Calculated properties

TiO2(101) [I41/amd] deposited on InP(110) [F-43m] | r2SCAN+rVV10 with HSE06 band edges | valence offset (film less substrate) -1.82 eV | conduction offset (film less substrate) 0.387 eV
P42/nmc HfO2(001) on Fd-3m C(100) | r2SCAN+rVV10 with HSE06 band edges | valence offset (film less substrate) -3.77 eV | conduction offset (film less substrate) -2.77 eV [measured: the interface of C with HfO2: valence band offset = 2.6 eV (C's edge is the higher, 120 C ALD film on H-terminated diamond), conduction band offset = 2.7 eV (in size, 120 C ALD film on H-terminated diamond)]
MgI2(0001) [P-3m1] deposited on CsCl(110) [Pm-3m] | r2SCAN+rVV10 with HSE06 band edges | valence offset (film less substrate) 0.0505 eV | conduction offset (film less substrate) -2.40 eV
ZnSe(110) [F-43m] deposited on Ba3As2O8(01-12) [R-3m] | r2SCAN+rVV10 with HSE06 band edges | valence offset (film less substrate) 2.94 eV | conduction offset (film less substrate) -0.985 eV
Al2O3(0001) [R-3c] deposited on AlAs(110) [F-43m], lattice match 2 | r2SCAN+rVV10 with HSE06 band edges | valence offset (film less substrate) -2.23 eV | conduction offset (film less substrate) 3.99 eV
BaSe(100) [Fm-3m] deposited on PbTe(100) [Fm-3m], lattice match 2 | r2SCAN+rVV10 with HSE06 band edges | valence offset (film less substrate) -0.687 eV | conduction offset (film less substrate) 1.60 eV
SnO2(100) [P42/mnm] deposited on Rb2PtS2(001) [Immm] | r2SCAN+rVV10 with HSE06 band edges | valence offset (film less substrate) -3.01 eV | conduction offset (film less substrate) -2.57 eV
BeTe(110) [F-43m] deposited on BeS(110) [F-43m] | r2SCAN+rVV10 with HSE06 band edges | valence offset (film less substrate) 1.74 eV | conduction offset (film less substrate) 0.0484 eV
CuAlSe2(110) [I-42d] deposited on Cu2GeSe3(010) [Cc] | r2SCAN+rVV10 with HSE06 band edges | valence offset (film less substrate) -0.833 eV | conduction offset (film less substrate) 0.994 eV
NaI(110) [Fm-3m] deposited on GaAs(110) [F-43m] | r2SCAN+rVV10 with HSE06 band edges | valence offset (film less substrate) -1.43 eV | conduction offset (film less substrate) 1.73 eV
Ag2BaS2(10-11) [P-3m1] deposited on LiI(100) [Fm-3m] | r2SCAN+rVV10 with HSE06 band edges | valence offset (film less substrate) 1.09 eV | conduction offset (film less substrate) -1.88 eV
F-43m GaSb(100) on P4/nmm SnO(001) | r2SCAN+rVV10 with HSE06 band edges | valence offset (film less substrate) 0.528 eV | conduction offset (film less substrate) 0.900 eV
CaI2(0001) [P-3m1] deposited on CaCd2Sb2(0001) [P-3m1] | r2SCAN+rVV10 with HSE06 band edges | valence offset (film less substrate) -3.69 eV | conduction offset (film less substrate) 0.00699 eV
Fm-3m BaS(100) on Fm-3m PbSe(100), fit 2 | r2SCAN+rVV10 with HSE06 band edges | valence offset (film less substrate) -1.01 eV | conduction offset (film less substrate) 1.74 eV
P63mc BeO(10-10) on C2/c LaNbO4(110) | r2SCAN+rVV10 with HSE06 band edges | valence offset (film less substrate) -0.721 eV | conduction offset (film less substrate) 3.61 eV
P4/mbm KAlF4(102) on P63mc ZnO(11-20), fit 2 | r2SCAN+rVV10 with HSE06 band edges | valence offset (film less substrate) -3.91 eV | conduction offset (film less substrate) 3.26 eV
NaCl(110) [Fm-3m] deposited on RbLaO2(10-14) [R-3m] | r2SCAN+rVV10 with HSE06 band edges | valence offset (film less substrate) -1.94 eV | conduction offset (film less substrate) -0.000332 eV
AlP(110) [F-43m] deposited on GdTaO4(010) [P2/c], lattice match 2 | r2SCAN+rVV10 with HSE06 band edges (remark: 4f levels left out) | valence offset (film less substrate) 3.71 eV | conduction offset (film less substrate) 0.377 eV
OsSi(110) [P213] deposited on SrGa4O7(001) [C2/c] | r2SCAN+rVV10 with HSE06 band edges | valence offset (film less substrate) 2.74 eV | conduction offset (film less substrate) -0.842 eV
CaTe(100) [Fm-3m] deposited on GeSe(100) [Pnma] | r2SCAN+rVV10 with HSE06 band edges | valence offset (film less substrate) -0.248 eV | conduction offset (film less substrate) 0.444 eV
SnS2(0001) [P-3m1] deposited on MgI2(0001) [P-3m1] | r2SCAN+rVV10 with HSE06 band edges | valence offset (film less substrate) -0.513 eV | conduction offset (film less substrate) -2.37 eV
P4/nmm SnO(001) on F-43m SiGe(110) | r2SCAN+rVV10 with HSE06 band edges | valence offset (film less substrate) -0.197 eV | conduction offset (film less substrate) -0.963 eV
RbF(100) [Fm-3m] deposited on ZnTe(110) [F-43m], lattice match 2 | r2SCAN+rVV10 with HSE06 band edges | valence offset (film less substrate) -3.13 eV | conduction offset (film less substrate) 2.57 eV
Fm-3m BaSe(100) on R-3m Ba3V2O8(01-12) | r2SCAN+rVV10 with HSE06 band edges | valence offset (film less substrate) 2.57 eV | conduction offset (film less substrate) -0.102 eV